Simulation summary

W2IrPtNi2 intermetallic (P4mm) by HSE06 (remark: without LO-TO splitting) -> top optical phonon 256 cm⁻¹
UCo4Al (F-43m) by PBEsol (remark: without LO-TO splitting) -> top optical phonon 386 cm⁻¹
Ni3Fe4 intermetallic (I4/mmm) by MACE-MPA-0 (machine-learned potential) (remark: without LO-TO splitting) -> top optical phonon 241 cm⁻¹
LaPtSn2Si (lanthanum platinum tin silicide) (I4mm) by PET-OMat-S (machine-learned potential) (remark: without LO-TO splitting) -> top optical phonon 371 cm⁻¹
Ag3AsO3 (R3c) by MACE-MPA-0 (machine-learned potential) (remark: without LO-TO splitting) -> top optical phonon 622 cm⁻¹
Mn2Ni5Co intermetallic (P3m1) by MEAM (force field) (remark: without LO-TO splitting) -> top optical phonon 286 cm⁻¹
zinc zirconate (ZnZrO3) (R3c) by PBEsol (remark: without LO-TO splitting) -> top optical phonon 728 cm⁻¹
Ni6Al5Ge (Cmmm) by PBEsol (remark: without LO-TO splitting) -> top optical phonon 364 cm⁻¹
lithium hexafluorogermanate (Li2GeF6) (P321) by r2SCAN (remark: without LO-TO splitting) -> top optical phonon 647 cm⁻¹
AlB2-type vanadium diboride, -2.4% biaxial strain in the (0001) plane by LDA (remark: without LO-TO splitting) -> top optical phonon 1044 cm⁻¹
TiPd3Au2 intermetallic (Cmmm) by PET-OMat-S (machine-learned potential) (remark: without LO-TO splitting) -> top optical phonon 202 cm⁻¹
YSc4N5 (yttrium scandium nitride) (R-3m) by PBEsol (remark: without LO-TO splitting) -> top optical phonon 623 cm⁻¹